First-principles data

Formula & Symmetry & Case & Method & Remark & Result \\
\hline
Zr9Pt11 & I4/m & r2SCAN structure & DFT (r2SCAN) & - & v$_{F}$ (Fermi-surface average) 2.95 ×10⁵ m/s \\
the reaction PF* → F* + P* on Ni/Si-terminated NiSi(111) & - & - & RPBE//rev-vdW-DF2 & not checked against measurements & reaction energy E$_{rxn}$, non-interacting separate adsorbates -1.68 eV \\
Ag at the Σ17 (410)[001] symmetric tilt grain boundary in fcc Cu & - & substituting for Cu, 3.79 solute atoms per nm² & PBEsol + Landauer transport & the same calculation in r2SCAN missed its lab check on pure metals' clean boundaries; may not be converged & segregation-induced change in GB specific resistance 0.029 fΩ m²; ASR (area-specific resistance) 0.157 fΩ m²; mean probability of electron backscattering at the interface 15.2 %; G/A (Landauer) 0.9658 ×10¹⁵ S/m² \\
amorphous InGa$_{3}$Zn$_{2}$O$_{8}$ capped with amorphous Al$_{2}$O$_{3}$ & - & O atom (bonded to 1 H at 0.97 Å, 1 Ga at 1.86 Å and 1 In at 2.31 Å; bonded to the added H; 3.8 Å into the amorphous InGa3Zn2O8 from the interface) at a Ga vacancy with added 2 H (charge -1; 2.4 Å into the amorphous InGa3Zn2O8 from the interface) in a stack & HSE06 ΔSCF & atoms' shifts narrowly missed their lab check; one small model of the interface; includes a wider rearrangement of the stack & O 1s CLS vs. mean BE inside defect-free a-InGa$_{3}$Zn$_{2}$O$_{8}$ 0.85 eV \\
gas-phase oxidative addition Rh(hfac)(CO)2 + H2 → RhH2(hfac)(CO)2 & - & hfac: hexafluoroacetylacetonate & r2SCAN-D4//ωB97X-D3(BJ) & the same calculation in ωB97M-V missed its lab check on activation energies & singlet TS enthalpy relative to isolated reactants (T = 298 K) 84.1 kJ/mol \\
amorphous InGaZnO4 with 6.9 OH per nm² & - & reaction O-H* + BCl3 → O-BCl2* + HCl (first ligand exchange), 1.16 nm² cell & r2SCAN+rVV10 & one patch of a glass that a learned potential made; other bonds change too; the saddle covers only part of the step & saddle-point distance R(H···Cl) of the bond formed in the reaction 2.51 angstrom; saddle-point distance R(B···O) of the bond formed in the reaction 1.37 angstrom; TS bond length of the scissile O-H bond 0.97 angstrom; TS bond length of the scissile B-Cl bond 2.17 angstrom \\
a-HfO$_{2}$ with an OH site density of 6.7 sites/nm² & - & H2 adsorbed on a full inhibitor layer of ethanol (bound by EtOH + OH* → C2H5O* + H2O; 5.9 per nm²), 1.19 nm² cell & rev-vdW-DF2//r2SCAN+rVV10 & r2SCAN+rVV10 missed its lab check on layers' densities and losses; one patch of a glass that a learned potential made; the reference surface relaxed to a lower form & ΔE$_{ads}$ for the molecularly adsorbed state (negative = stable) -0.10 eV \\
HfSiO4 & I41/amd & P on Si's site, charge -2, spin 1/2, about C1 symmetry, nucleus: Hf with 8 O at 2.03 to 2.29 Å, 3.47 Å from the atom with the most spin & PBEsol on HSE06 geometries & this charge is never the stable one & ∫(ρ↑ − ρ↓) dV over the atom's Voronoi cell 0.008 electrons \\